Relaxed structures from a DFT study of C on N's site next to O on N's site in AlN (P63mc)

They can include metastable forms, forms that only their symmetry keeps from distorting, and reference structures, such as a clean host or a free molecule. Many lattices were held, and may come from another functional. Learned potentials proposed many of the starting structures, and made any amorphous part.

A supercell with the defect (80 Al, 1 C, 78 N and 1 O atoms, charge +1, net moment 1 μB), relaxed in HSE06:
160
Lattice="-12.4285 0 0 6.2142 -5.3817 9.9579 -1.5536 13.4542 0" pbc="T T T"
Al -9.322 1.791 0
Al -7.764 4.482 -0.001
Al -6.209 7.175 0.001
Al -3.109 7.175 0.003
Al -7.759 9.868 0.001
Al -4.659 9.864 0.012
Al -12.429 12.56 -0.001
Al -9.319 12.562 0
Al -6.214 12.56 0.001
Al -3.107 12.56 0.009
N -10.875 -0.896 1.9
N -7.759 -0.889 1.897
N -4.657 -0.894 1.899
N -1.554 -0.894 1.903
N -9.321 1.794 1.902
N -6.209 1.796 1.894
N -3.108 1.793 1.894
N -0.002 1.793 1.901
N -10.876 4.488 1.919
N -7.766 4.484 1.902
N -4.658 4.486 1.899
N -1.554 4.483 1.899
N -9.324 7.173 1.921
N -6.212 7.176 1.903
N -3.104 7.177 1.905
N 0.006 7.182 1.93
N -10.848 9.885 1.885
N -7.756 9.869 1.897
N -4.657 9.868 1.904
N -1.553 9.874 1.903
Al -10.871 6.276 2.417
Al 0.026 9.009 2.416
Al -10.875 0.897 2.489
Al -7.76 0.902 2.486
Al -4.66 0.898 2.49
Al -1.559 0.899 2.491
Al -9.311 3.581 2.482
Al -6.208 3.585 2.486
Al -3.111 3.582 2.487
Al -0.01 3.58 2.483
Al -7.756 6.272 2.484
Al -4.659 6.276 2.49
Al -1.565 6.27 2.492
Al -9.302 8.981 2.477
Al -6.207 8.971 2.491
Al -3.11 8.97 2.497
Al -10.865 11.682 2.484
Al -7.762 11.666 2.487
Al -4.661 11.664 2.494
Al -1.556 11.673 2.499
N -9.3 -1.76 4.38
N -6.211 -1.791 4.39
N -3.112 -1.79 4.395
N -0.019 -1.77 4.393
N -7.76 0.911 4.388
N -4.664 0.897 4.393
N -1.56 0.908 4.392
N 1.554 0.901 4.39
N -9.318 3.594 4.386
N -6.213 3.589 4.39
N -3.116 3.576 4.39
N 0.003 3.595 4.389
N -1.56 6.232 4.39
O 1.57 6.233 4.381
N -7.782 6.271 4.388
N -4.662 6.273 4.391
N -9.286 8.962 4.375
N -6.215 8.966 4.389
N -3.143 8.967 4.39
C 0 8.937 4.459
Al 1.625 9.909 4.945
Al -7.754 -0.878 4.98
Al -4.661 -0.893 4.985
Al -1.565 -0.884 4.985
Al 1.552 -0.899 4.976
Al -9.316 1.784 4.978
Al -6.209 1.798 4.985
Al -3.116 1.789 4.986
Al -0.003 1.783 4.981
Al 1.561 4.406 4.995
Al -7.758 4.477 4.984
Al -4.661 4.481 4.982
Al -1.572 4.453 4.988
Al -0.06 7.119 5.025
Al -9.273 7.206 4.988
Al -6.21 7.176 4.977
Al -3.111 7.175 4.979
Al -7.746 9.875 4.979
Al -4.675 9.87 4.984
Al -1.619 9.893 4.985
N -6.219 -3.591 6.878
N -3.114 -3.588 6.884
N -0.014 -3.584 6.889
N 3.107 -3.59 6.855
N -7.767 -0.895 6.881
N -4.664 -0.897 6.888
N -1.558 -0.894 6.886
N 1.552 -0.897 6.876
N -6.213 1.795 6.89
N -3.111 1.79 6.888
N 0.001 1.794 6.88
N 3.108 1.795 6.879
N -7.767 4.483 6.883
N -4.66 4.483 6.886
N -1.556 4.473 6.884
N 1.557 4.49 6.865
N 0.009 7.135 6.892
N -9.338 7.164 6.858
N -6.22 7.174 6.875
N -3.103 7.172 6.878
Al -0.005 8.965 7.442
Al -6.217 -1.795 7.471
Al -3.109 -1.794 7.473
Al -0.002 -1.789 7.471
Al 3.104 -1.791 7.461
Al -7.768 0.897 7.472
Al -4.662 0.894 7.477
Al -1.554 0.897 7.474
Al 1.554 0.894 7.468
Al -6.212 3.588 7.475
Al -3.11 3.58 7.473
Al -0.003 3.582 7.474
Al 3.113 3.582 7.473
Al -7.767 6.276 7.468
Al -4.662 6.281 7.465
Al -1.565 6.262 7.482
Al 1.558 6.267 7.501
Al -6.217 8.969 7.471
Al -3.115 8.968 7.473
Al 3.103 8.969 7.464
N 1.554 -4.489 9.348
N -4.663 -4.484 9.37
N -1.555 -4.484 9.37
N 4.657 -4.489 9.359
N -6.215 -1.796 9.374
N -3.109 -1.793 9.377
N 0.001 -1.792 9.369
N 3.106 -1.797 9.362
N -4.662 0.897 9.391
N -1.552 0.899 9.377
N 1.556 0.897 9.369
N 4.661 0.899 9.377
N -6.213 3.592 9.384
N -3.101 3.586 9.375
N 0.007 3.589 9.369
N 3.106 3.589 9.369
N -7.772 6.283 9.364
N -4.66 6.286 9.364
N -1.553 6.277 9.372
N 1.558 6.275 9.38
Al 0.003 -3.589 9.949
Al -4.648 4.497 9.941
Al -6.218 -3.592 9.956
Al 3.102 -3.591 9.951
Al -4.662 -0.905 9.956
Al 1.555 -0.898 9.956
Al 4.657 -0.902 9.955
Al -6.219 1.796 9.951
Al -3.101 1.795 9.956
Al 4.655 4.493 9.952
